First-principles data

RuCoNiAl3 (P4mm), +1% biaxial strain in the (001) plane / PET-OMat-S (machine-learned potential) / elastic strain energy 2.205 meV per atom / mean in-plane stress σ_∥ (positive = tensile) 2.827 GPa
LaPtI (P-3m1), +0.75% biaxial strain in the (0001) plane / r2SCAN+D3(BJ) / elastic strain energy 0.771 meV per atom / mean in-plane stress σ_∥ (positive = tensile) 0.509 GPa